Compound	Symmetry	Functional	Modulus of rigidity (G) [GPa]	Young's modulus [GPa]
CoRu7	P-6m2	DFT (r2SCAN)	175	442